[r2SCAN+rVV10, harmonic] Ag2InAlSe4 in I-4: root-mean-square displacement of Ag along one axis at 298 K by r2SCAN = 0.199 Å
[r2SCAN, harmonic] Ag2GeS3 in Cmc2_1, element: Ag: root-mean-square displacement of Ag along one axis at 298 K by r2SCAN = 0.208 Å